We ran r2SCAN on rhombohedral Ba3As2O8 (space group R-3m) (on the lattice of Ba3Ta2O8) and found that its calculated lowest direct bandgap is 4.903 eV.
When rhombohedral BaTiO3 (at 16 GPa) is calculated with GW (G0W0 from PBE), the calculated lowest direct bandgap is 3.361 eV. In experiments on BaTiO3 (tetragonal, P4mm) at ambient pressure, the smallest direct gap is 3.13 eV (single crystal, 298 K, from k^2 extrapolation, optical absorption edge).